First-principles data

Compound & Theory & Remark & Ideal work of separation [J m-2] \\
\hline
Pnma Co2Si(101) on I-42d CuBS2(110) & r2SCAN+rVV10 & this method failed a lab check: work of separation & 1.87 \\